compound & theory & nearest-neighbor Ta distance at the lowest-energy site [angstrom] & adatom height at the lowest-energy site, relative to the outermost atom of the clean surface [angstrom] & Bader charge at the most stable site [e] & adatom local spin magnetic moment, magnitude, by Hirshfeld analysis at the energetically most favorable site [μB] \\
\hline
individual Cu atom on the (110) surface of Ta & r2SCAN+rVV10 & 2.56 & 1.89 & -0.45 & 0.00 \\